formula  system  method  remark  E_seg relative to a substitutional site in bulk Al3Sc (negative if bound) [eV]
S on a grain-boundary Sc site in L12 Al3Sc (Σ11 symmetric tilt, plane (113), axis [1-10])  on a Sc site at a distance of 1.8 Å from the grain boundary plane, 1 solute atom per 1.11 nm² of boundary  DFT-r2SCAN  not checked against measurements; the solute relaxes over 1 Å off that site  -0.48